First-principles data

With LDA, we obtain for a (11$\bar{2}$0)-oriented surface of trigonal LuCoTeSe in P3m1 (7.5 Å thick layer) an average DOS within approximately ±0.2 eV of the Fermi level of 0.982 states/eV per atom. With r²SCAN, we obtain for monoclinic intermetallic Ni$_{3}$Sn$_{4}$ in C2/m an average DOS within approximately ±0.2 eV of the Fermi level of 0.408 states/eV per atom. With rVV10, we obtain for monoclinic HfSnSe$_{2}$Te$_{2}$ in P2/m an average DOS within approximately ±0.2 eV of the Fermi level of 0.429 states/eV per atom. With GGA-PBEsol, we obtain for a (010) slab of PdNiGeSi (ca. 12 Å thick, in the ordered crystal's own setting) an average DOS within approximately ±0.2 eV of the Fermi level of 0.535 states/eV per atom. Calculations on a (11-20) film of In2PSb (about 8 Å thick (on the ordered crystal's own axes)) with GGA-PBEsol yield an average DOS within approximately ±0.2 eV of the Fermi level of 0.386 states/eV per atom. Calculations on rhombohedral ordered Sn$_{2.5}$Ge$_{0.5}$C$_{2}$ in R3m with GGA-PBEsol yield an average DOS within approximately ±0.2 eV of the Fermi level of 0.227 states/eV per atom. Calculations on a free-standing 2D crystal of monoclinic zirconium tin telluride (ZrSnTe$_{4}$) in P2/m (thickness 1 layer) with LDA (VWN) yield an average DOS within approximately ±0.2 eV of the Fermi level of 0.368 states/eV per atom. Calculations on the (10-10) surface of hcp Ir in P63/mmc (7.1 Å film) with WC yield an average DOS within approximately ±0.2 eV of the Fermi level of 1.341 states/eV per atom. Calculations on a (10$\bar{1}$1)-oriented surface of hexagonal intermetallic ThCu$_{2}$ in P6/mmm (10.1 Å thick layer) with r²SCAN yield an average DOS within approximately ±0.2 eV of the Fermi level of 0.786 states/eV per atom. Calculations on a (10$\bar{1}$0)-oriented surface of trigonal indium bismuth telluride (In$_{2}$BiTe$_{3}$) in P$\bar{3}$m1 (11.5 Å thick layer) with GGA-PBE (remark: doubtful) yield an average DOS within approximately ±0.2 eV of the Fermi level of 0.230 states/eV per atom. With r²SCAN, we obtain for a sheet of HfTe2 in P-3m1 (3 layers) an average DOS within approximately ±0.2 eV of the Fermi level of 0.215 states/eV per atom. With WC, we obtain for a (1 1 1)-oriented surface of Au (11.8 Å thick layer) an average DOS within approximately ±0.2 eV of the Fermi level of 0.303 states/eV per atom.